* (211) TcSi surface (space group Pm-3m): DFT (r2SCAN) E_surf 2.18 J/m²
* (10-10) Hf3GaC2 surface (space group P6_3/mmc): DFT (r2SCAN) work function φ 3.64 eV